Calculated properties

formula & symmetry & system & theory & result \\
\hline
In4IrLa12 & Im-3m, no. 229 & without spin polarization & r²SCAN & mass per unit volume 6.97 g cm⁻³; E_coh 4.19 eV atom⁻¹; DOS(EF) 1.288 per eV per atom \\
LuTe3 & P-1 & - & r2SCAN+D4 & mass per unit volume 6.79 g cm⁻³; DOS(EF) 0.173 per eV per atom \\
NiScAs & P6_3/mmc, no. 194 & - & r²SCAN & mass per unit volume 6.25 g cm⁻³; E_hull (compound itself excluded from the hull) 33 meV per atom; E_coh 4.91 eV atom⁻¹; DOS(EF) 0.30 per eV per atom \\
TaGeSi & P4/nmm & - & r²SCAN & mass per unit volume 9.71 g cm⁻³; E_hull (compound itself excluded from the hull) 94 meV per atom; E_coh 5.79 eV atom⁻¹; DOS(EF) 0.41 per eV per atom \\